{"formula": "wurtzite AlN", "sg": "P6_3mc, hexagonal", "case": "aluminum-site platinum, charge -2, spin 1/2, about C1 symmetry, nucleus: N with 3 Al at 1.81 to 1.85 Å and 1 Pt at 2.17 Å, 2.17 Å from the atom with the most spin", "xc": "DFT-HSE06", "smallest-magnitude principal value of the ¹⁴N hyperfine tensor [MHz]": 7.57, "¹⁴N HFC principal value Aii (second largest in magnitude) [MHz]": 7.77, "largest-magnitude principal component of the nitrogen-14 hyperfine interaction [MHz]": 22.9, "core-polarization contribution to the ¹⁴N isotropic hyperfine coupling constant [MHz]": -4.69}